DFT results

Q: What does PW6B95-D3(BJ)//ωB97X-D3(BJ) give for an intermediate species in the vapor-phase ligand exchange of Al(CH3)2Cl with Zn(C2H5)2 producing Al(C2H5)(CH3)2 and Zn(C2H5)Cl (spin multiplicity 1, containing both the breaking and the forming bonds) (remark: not checked against measurements)?
A: The enthalpy at 298 K relative to the separated reactants is -67.0 kJ/mol.

Task: estimate the r²SCAN-D4//ωB97X-D3(BJ) result for gas-phase negative ion formation via e⁻ + Ge(O)H → GeO + H⁻ (remark: not checked against measurements).
Answer: thermochemical threshold energy at 0 K 0.18 eV

Task: estimate the r²SCAN with semicore states result for an In atom (bonded to 6 O at 2.12 to 2.28 Å) in amorphous InZnO_x (In/Zn = 1/1) (no defects, quench #1) (remark: such values missed their lab check, which had only other elements; a learned potential made the glass).
Answer: quadrupole coupling C_Q of ¹¹⁵In -103 MHz

Q: What does r²SCAN+rVV10 give for w-GaN:B with B at 25% of cation sites (fully relaxed Ga36B12N48 supercell, one special quasi-random structure) (remark: not checked against measurements)?
A: The longitudinal sound speed along c at open circuit is 8.46 km/s.

Q: What does transition-state theory on optB88-vdW//r²SCAN+rVV10 give for the reaction [C2H5O]* + MoO2Cl2 → Cl* + [C2H5O]MoO2Cl at a full inhibitor layer of ethanol (bound by EtOH + OH* → C2H5O* + H2O; 3.4 per nm²) on amorphous SiO2 with 4.1 OH per nm² (1.45 nm² cell, gas at 10 Pa) (remark: not checked against measurements; an unconfirmed saddle; one patch of a glass that a learned potential made; the slab has a lower form; with estimated vibrations)?
A: The log10 of the net rate per site in s⁻¹, ignoring competing reactions (250 °C) is -5.7, the log10 of the net rate per site in s⁻¹, ignoring competing reactions (400 °C) is -4.7 and the log10 of the net rate per site in s⁻¹, ignoring competing reactions (550 °C) is -4.0.

Task: estimate the CCSD(T)//ωB97X-D3(BJ) result for the Cl⁻ + AsCl(NCO)⁺ ion-pair channel of gas-phase AsCl2(NCO) under electron impact (remark: not checked against measurements).
Answer: thermochemical threshold energy at 0 K 7.96 eV

Task: estimate the r²SCAN+rVV10 result for a Br atom (bonded to Hf of the surface; accepting 2 H bonds from O) of reacted HBr (split into Br (on Hf) and H (on O)) on hydroxylated monoclinic HfO2(-111) surface (2.3 terminal OH/nm², 2.3 bridging OH/nm²) (at a coverage of 0.76/nm²) (remark: other products may be lower).
Answer: bond length Br-Hf (to the surface) 2.75 Å, shortest hydrogen-bond length from H to its acceptor (accepted from O) 2.21 Å and height above the adsorbate-free surface's top heavy atom 0.7 Å

Task: estimate the rev-vdW-DF2 result for CH3CHC* → CH2CHC* + H* on Si-terminated TiSi(210) (b < c < a).
Answer: C-H distance in the transition state (breaking bond) 1.67 Å, magnitude of the transition state's imaginary frequency (rigid slab) 551 cm-1, net Bader charge on the adsorbate in the transition state -1.73 e and zero-point correction to the forward barrier -0.14 eV

Q: What does r²SCAN give for an O atom (bonded to 2 In and 1 Ga; 3.65 Å from the defect) at an O vacancy (charge +2; the missing O was bonded to 1 In and 2 Ga; nearest metals Ga at 2.3 Å, Ga at 2.4 Å, In at 2.4 Å, Ga at 3.1 Å and Ga at 3.1 Å) in amorphous InGaO_x (In/Ga = 2/1) (remark: such values missed their lab check; a learned potential made the glass; the structure isn't a minimum in HSE06; includes a lasting rearrangement of the glass; the sign means little, as η is near 1)?
A: The quadrupole coupling C_Q of ¹⁷O is -4.90 MHz and the field-gradient asymmetry η is 1.

Q: What does transition-state theory on optB88-vdW//r²SCAN+rVV10 (no better than guessing on published processes) give for the initial uptake of SiH3(NSi2H6) with no inhibitor on Si(100)-(2×1), with one H on each dimer atom versus methylated amorphous SiO2 (a model of SiOCH), with 2.8 Si-CH3 and 1.4 OH per nm² (gas-phase precursor at a pressure of 10 Pa) (remark: r2SCAN+rVV10 missed its lab check on sticking probabilities; first steps on ideal surfaces, not a film's selectivity; one patch of a glass that a learned potential made; the slab may have a lower form; this approach missed its lab check on selectivity)?
A: The log10 of the uptake rate on H-terminated Si over that on SiOCH (150 °C) is -11.3, the log10 of the uptake rate on H-terminated Si over that on SiOCH (250 °C) is -9.0 and the log10 of the uptake rate on H-terminated Si over that on SiOCH (350 °C) is -7.5.

Q: What does RPBE give for a 2-atom Cu nanocluster on Mo(110) with O occupying threefold hollows in a (2×1) superstructure at 50% of a monolayer (most stable configuration found, no reaction with the surface) (remark: the same calculation in r2SCAN+rVV10 missed its lab check; rests on an intact structure that is metastable against reacting with the surface)?
A: The binding energy per atom against isolated adatoms (positive if bound) is 0.15 eV, the energy to detach one atom as an isolated adatom is 0.30 eV, the energy per atom relative to the bulk metal is 0.74 eV and the binding energy per atom against free atoms (positive if bound) is 2.30 eV.

Task: estimate the HSE06 ΔSCF on r²SCAN+rVV10 geometries result for a C atom (in C4H12NSi; bonded to 3 H and N; one of 2 alike) of the adsorbed product of the step SiMe2(NMe2)2 → SiMe2(NMe2)* + NMe2* on clean (0001)-oriented α-Al2O3 surface (at a coverage of 0.73/nm²) (remark: not checked against measurements; the product may have lower forms).
Answer: core-level C 1s binding-energy shift (relative to C bonded to 3 H and N in gaseous SiMe2(NMe2)2) -0.30 eV

Q: What does BEEF-vdW on rescaled rev-vdW-DF2 geometries give for S in place of one Al atom in the top plane of the Al/Sc-terminated Al3Sc(111) surface (remark: the same calculation in rev-vdW-DF2 missed its lab check on pure metals; metastable, as the impurity lies lower away from the site)?
A: The substitution energy (S taken from gaseous H2S minus H2, Al returned to solid Al) is -0.99 eV and the segregation energy (from the like site 4.9 Å deep, negative if this site is favored) is -1.35 eV.

Task: estimate the ωB97M-V//ωB97X-D3(BJ) result for the gas-phase dissociative electron attachment e⁻ + ScCl3(NH3) → ScCl2(NH3) + Cl⁻ (remark: not checked against measurements).
Answer: thermochemical threshold energy at 0 K 1.65 eV

Task: estimate the r²SCAN+rVV10 result for P42/nmc tetragonal Hf0.5Zr0.5O2, Sc on 6.25% of cation sites, compensating O vacancies on 1.56% of O sites (Hf15Zr15Sc2O63 SQS supercell, one configuration, matched to the polar phase's (111) plane at -1% biaxial strain, own lowest-energy orientation).
Answer: effective coordination number of O 3.4 and mean bond length of O 2.142 Å

Task: estimate the transition-state theory on ωB97M-V//r²SCAN+rVV10 result for the reaction N-H* + AlHMe2 → N-AlHMe* + CH4 (AlHMe2 = hydridodimethylaluminium) on non-crystalline Si3N4 with 4.3 surface NH2 and 4.3 surface NH per square nanometer (1.16 nm² supercell, gas pressure 10 Pa) (remark: r2SCAN+rVV10 missed its lab check on sticking probabilities; a higher saddle may lie on the way; its edge-sharing tetrahedra may be unusually reactive; one patch of a glass that a learned potential made; the slab has a lower form; with estimated vibrations).
Answer: log10 of the net rate per site in s⁻¹, ignoring competing reactions (150 °C) -2.3, log10 of the net rate per site in s⁻¹, ignoring competing reactions (250 °C) 0.6, log10 of the net rate per site in s⁻¹, ignoring competing reactions (350 °C) 2.2 and log10 of the net rate per site in s⁻¹, ignoring competing reactions (450 °C) 1.9

Task: estimate the PBEsol + non-self-consistent spin-orbit coupling on rescaled r²SCAN geometries result for a freestanding 1.75 nm (110) film of cubic Rh (rhodium metal) (space group Fm-3m, No. 225) (13-layer slab at 300 K, current in the [1-10] direction) (remark: not checked against measurements; functionals differ widely on its moments).
Answer: ballistic conductance per width (Fermi level shifted by -0.2 eV) 35.5 G₀/nm, ballistic conductance per width (Fermi level shifted by -0.1 eV) 36.5 G₀/nm, ballistic conductance per width (Fermi level shifted by +0.1 eV) 36.0 G₀/nm and ballistic conductance per width (Fermi level shifted by +0.2 eV) 38.4 G₀/nm

Q: What does LAK + Landauer transport give for the Σ83 (735)[11-2] symmetric tilt grain boundary in rock-salt TiC (remark: the same calculation in r2SCAN missed its lab check on pure metals' clean boundaries)?
A: The specific resistance is 16.2 fΩ m², the mean electron reflection probability is 84.3 % and the Landauer conductance per area is 0.05198 ×10¹⁵ S/m².

Task: estimate the GGA-PBEsol result for wurtzite Al0.67Sc0.33N with B on 8.33% of the cation sites (stress-free, one quasi-random Al28Sc16B4N48 cell, lowest unconstrained path found for polarization reversal in 48 formula units) (remark: not checked against measurements).
Answer: switching barrier 49.1 meV per formula unit

Task: estimate the ωB97M-V/C-PCM//B3LYP-D4 result for the aqueous cleavage of the Si-O bond of SiF3-OSiH3 (a cluster model of SiO2) by HF with H3PO4 (3 further explicit waters, etchant at 1 mol/L, its parts already together, associative path) (remark: this method missed its lab check).
Answer: Gibbs energy of the fourth transition state relative to the separated reactants (Si-O breaks and H transfer, 25 °C) 44.8 kJ/mol and Gibbs energy of the product complex relative to the separated reactants (25 °C) 35.1 kJ/mol

Q: What does r²SCAN give for an interstitially incorporated N2 molecule in amorphous indium-zinc oxide (In:Zn molar ratio of 2:1) (charge 0, as an N2 molecule, with N bonded to Zn at 2.43 Å, and N bonded to no metal) (remark: a learned potential made the glass)?
A: The N-N bond length is 1.099 Å, the highest harmonic wavenumber of the defect's atoms, with the host held is 2312 cm-1 and the mean Bader charge of that N is -0.08 e.

Task: estimate the BEEF-vdW + harmonic transition-state theory on rescaled rev-vdW-DF2 geometries and vibrations result for inward diffusion of B at the Al/Ni-terminated NiAl(110) surface (1.4 B atoms/nm², from its most stable site up to 2.15 Å deep to that 2.15 to 4.3 Å deep) (remark: not checked against measurements).
Answer: log10 of the rate constant in s⁻¹ (200 °C) 2.9, log10 of the rate constant in s⁻¹ (300 °C) 4.7 and log10 of the rate constant in s⁻¹ (400 °C) 5.9

Q: What does ωB97M-V//ωB97X-D3(BJ) give for gaseous TaCl3(OEt) (name: trichloro(ethoxo)tantalum)?
A: The change in the cation's energy on relaxing from the neutral's geometry is -0.84 eV.

Q: What does r²SCAN give for alpha-titanium (space group P6_3/mmc, No. 194) (remark: the lattice has imaginary phonons at 295 K in one or more functionals)?
A: The lattice constant a is 2.9357 Å and the lattice constant c is 4.6383 Å.
In the lab, it shows a = 2.95, c = 4.72 Å (α, hcp, phase stable below 880 C).